Calculated properties

We ran DFT (LDA) on the (010) surface plane of IrTe$_{5}$ (C2/m) (6.1 Å slab) and found that its calculated band gap is 0.0 eV. When the (100) surface of Fe4Pt4Ni (I4/mmm) (4.0 Å film) is calculated with DFT-PBEsol, the calculated band gap is 0.0 eV. We ran r2SCAN+rVV10 on the (10-10) surface of Hf2NiAsP (P63/mmc) (13.0 Å film) and found that its calculated band gap is 0.0 eV. We ran DFT-r2SCAN on a (100)-cut slab of Au$_{3}$SbBi$_{2}$ (~14 Å slab cut parallel to {11-20} of the hexagonal parent structure, with Pb occupying the outermost Bi sites) and found that its calculated band gap is 0.0 eV. We ran DFT-HSE06 on a (001) film of SrZn (about 12 Å thick) and found that its calculated band gap is 0.0 eV. We ran DFT-r2SCAN on the (11$\bar{2}$0) surface plane of YZrPSe (R3m) (3.8 Å slab) and found that its calculated band gap is 0.0 eV. When the (100) surface plane of LaSc$_{2}$Rh$_{9}$ (C2/m) (4.2 Å slab) is calculated with DFT-HSE06, the calculated band gap is 0.0 eV. We ran vdW-DF3-opt1 on Ba$_{2}$SrGaO (P4/mmm) and found that its calculated band gap is 0.0 eV. When NbMoAs$_{4}$ (P2/m) is calculated with HSE03, the calculated band gap is 0.0 eV. We ran DFT-HSE06 on a sheet of Sn2Te3 (R-3m) (2 layers) and found that its calculated band gap is 0.0 eV. We ran DFT (LDA) on NbCrTe5 (P21/m) and found that its calculated band gap is 0.0 eV. When Bi$_{3}$SbSe$_{2}$Te$_{4}$ (Cm) is calculated with HSE06+D3, the calculated band gap is 0.9 eV. When a two-dimensional structure of TiGeTe$_{4}$ (Cmc2$_{1}$) (number of layers: 1) is calculated with HISS+SOC, the calculated band gap is 1.1 eV. When the (010) surface plane of CsBF$_{4}$ (Pnma) (8.7 Å slab) is calculated with HISS, the calculated band gap is 9.9 eV. When Y4N2STe2 (C2/m) is calculated with HSEsol+SOC, the calculated band gap is 1.4 eV. We ran HSEsol+SOC on Y$_{4}$BiTe$_{3}$ (Cmmm) and found that its calculated band gap is 0.0 eV. We ran DFT (LDA) on MgSiSbAs (I2$_{1}$2$_{1}$2$_{1}$) and found that its calculated band gap is 0.6 eV. We ran DFT-PBEsol on the (110) surface plane of Mg$_{3}$ZnIn$_{2}$ (P4/mmm) (6.7 Å slab) and found that its calculated band gap is 0.0 eV. We ran DFT-HSE06 on SiC$_{3}$O$_{8}$ (C2) and found that its calculated band gap is 9.1 eV. We ran DFT-PBEsol on Fr$_{4}$OCl$_{2}$ (I4/mmm) and found that its calculated band gap is 0.2 eV. When the (100) surface plane of ScAlGe (C2/m) (16.4 Å slab) is calculated with DFT-r2SCAN, the calculated band gap is 0.0 eV. We ran DFT-HSE06 on the (010) surface plane of HgZn$_{2}$O$_{3}$ (Fdd2) (15.3 Å slab) and found that its calculated band gap is 1.5 eV. When YbHBr (P4/nmm) is calculated with DFT-PBEsol (remark: doubtful: two programs disagree under PBEsol), the calculated band gap is 0.6 eV. When HfSnS$_{4}$ (Imma) is calculated with DFT-PBEsol, the calculated band gap is 0.3 eV.